Computed values

formula; method; log10 kf(200 °C) in s⁻¹; log10 kf(300 °C) in s⁻¹; log10 kf(400 °C) in s⁻¹; log10(k_rev/s⁻¹) at 300 °C, per site at unit coverages; log10 of the fraction of gas-phase collisions with the surface that lead to reaction at 300 °C
the reaction WO2F2* → WOF2* + O* on W(110); harmonic transition-state theory on RPBE//rev-vdW-DF2; 11.3; 11.5; 11.7; 5.8; 0.0